- amorphous InGaZnO4 with a low mass density of 5.53 g cm⁻³, In atom (bonded to 5 O; 3.87 Å from the defect) at an O vacancy (charge 0; the missing O was bonded to 2 In and 1 Ga; nearest metals In at 1.5 Å, In at 2.0 Å, Ga at 2.9 Å, Ga at 3.2 Å and In at 3.2 Å): r²SCAN (remark: such values missed their lab check, which had only other elements; a learned potential made the glass) ¹¹⁵In quadrupole coupling C_Q (eQV_zz/h) -229 MHz, EFG tensor asymmetry 0.60